Calculated properties

| Formula | Symmetry | System | Method | Remark | Binding energy of interstitial S to the vacancy (positive if they attract, without zero-point energy) [eV] | Binding energy of interstitial S to the vacancy (positive if they attract, with zero-point energy from r2SCAN) [eV] |
|---|---|---|---|---|---|---|
| TaSi2 | P6222 | S trapped at a vacancy of Ta, S next to 5 Si and 1 Ta | PBEsol on rescaled r2SCAN geometries | not checked against measurements | 3.95 | 3.96 |